| crystal | space group | system | theory | net magnetic moment μ [Bohr magnetons per atom] |
|---|---|---|---|---|
| CoSO4 | Cmcm | (100)-plane biaxial strain: -1.2% | DFT (PBE) | 0.5 |